First-principles data

According to DFT (r2SCAN), KSn3SbTe5 [R3m] has an E_form of -0.4 eV atom⁻¹.

At the r2SCAN+rVV10 level, BiMgO(BO3) [Pbcn] shows an E_form of -2.3 eV atom⁻¹.

According to DFT (r2SCAN), Y3Ir2 [R-3] has an E_form of -0.8 eV atom⁻¹.

According to r2SCAN+rVV10, NaCu2S2 [C2/m] has an E_form of -0.6 eV atom⁻¹.